Computed values

Within PBEsol, Ti3NbRu3Co [P4mm] is found to have an elastic stiffness constant C13 of 168.4 GPa, an elastic stiffness constant C33 of 333.0 GPa, an elastic stiffness constant C44 of 82.22 GPa, a maximum local spin moment of 1.205 μ_B, a ν_VRH of 0.323 and a speed of sound (longitudinal, polycrystalline) of 6.231 km s⁻¹.